Computed values

GaCuMgCa (C2/m) by DFT (r2SCAN) → real part of the dielectric function at 633 nm -12, dielectric loss factor ε″ at 633 nm wavelength 17
Zr8C3Sb2N3 (P-3m1) by DFT (r2SCAN) → real part of the dielectric function at 633 nm -7.1, dielectric loss factor ε″ at 633 nm wavelength 18